Simulation summary

We ran r2SCAN+rVV10 on Cs2Hg6Te7 (P42nm) (no spin) and found that its volume is 37 Å3/atom.
We ran DFT-r2SCAN on CdRu2O6 (P42/mnm) and found that its net spin moment is 0.0 μ_B/atom.